Simulation summary

Within VASP (PBEsol), AlN grown in a hydrogen ambient (10^−2 bar, 1050 °C, anion share 0.9) with Mg at a doping level of 10^16.7 cm⁻³ and given a post-growth anneal at 800 °C (remark: hydrogen from H2 or its compound with the anion, whichever gives it the lower chemical potential) is found to have an acceptor ionization energy of 0.253 eV.
magnesium-doped GaN (10^17.8 cm⁻³) codoped with germanium (10^17.45 cm⁻³) and grown at T = 1100 °C with anion share 1 was studied in HSE (33% exact exchange), where its acceptor ionization energy equals 0.461 eV.
GaAs, doped with 10^17 cm⁻³ Zn, grown at 800 °C with anion share 0 was studied in HSE (33% exact exchange) with PBEsol spin-orbit shift, where its acceptor ionization energy equals 0.0236 eV.
Within VASP (PBEsol), CuGaSe$_{2}$–CuGaS$_{2}$ alloy (40% CuGaS$_{2}$) doped with Zn to 10^20.55 cm⁻³ and grown at 950 °C at anion share 1 and copper share 1 is found to have an acceptor ionization energy of 0.0585 eV and a dopant chemical potential relative to saturation of -0.280 eV.
Within VASP (PBEsol with hybrid band edges), GaAs grown at 900 °C with anion share 0.5, incorporating 32% AlAs and 10^20.4 beryllium atoms per cm³ is found to have an acceptor ionization energy of 0.0358 eV and a dopant chemical potential relative to saturation of 0.0936 eV.
Within HSE (33% exact exchange) with Kumagai-Oba correction, ZnTe:P (N_P = 10^19.66 cm⁻³, T$_{growth}$ = 1000 °C, anion share = 0.22) is found to have an acceptor ionization energy of 0.0447 eV.
CuGaSe$_{2}$ doped to 10^20.7 cm⁻³ with zinc, grown at 950 °C in 10^0 bar of hydrogen with anion and copper shares of 0.9 and 1 respectively, and subsequently annealed at 400 °C was studied in VASP (PBEsol), where its acceptor ionization energy equals 0.0408 eV, its base-10 logarithm of the equilibrium solubility in cm⁻³ equals 21.41 and its dopant chemical potential relative to saturation equals -0.193 eV.
GaAs with 30% GaP, doped with 10^19.24 cm⁻³ Mg, grown at 1000 °C with anion share 0.8 and 10^−2 bar of hydrogen, annealed at 500 °C was studied in HSE (33% exact exchange) with charged-cell correction, where its acceptor ionization energy equals 0.0264 eV.
SnS, doped with 10^19.1 cm⁻³ Ag, grown at 300 °C with anion share 1 was studied in HSE (33% exact exchange) with charged-cell correction, where its acceptor ionization energy equals 0.00141 eV.
GeO2, doped with 10^15 cm⁻³ In, grown at 1200 °C with anion share 1 and 10^0 bar of hydrogen, annealed at 1000 °C was studied in VASP (PBEsol with hybrid band edges) (remark: hydrogen from H2 or its compound with the anion, whichever gives it the lower chemical potential), where its acceptor ionization energy equals 0.112 eV.
Ga$_{2}$O$_{3}$:Mg (N_Mg = 10^18.5 cm⁻³, T$_{growth}$ = 475 °C, anion share = 1) was studied in VASP (PBEsol with hybrid band edges), where its acceptor ionization energy equals 1.14 eV.
diamond (C) synthesized at 1700 °C with boron doping at a level of 10^19.7 cm⁻³ was studied in HSE (25% exact exchange, 33% in cubic BN), where its acceptor ionization energy equals 0.318 eV.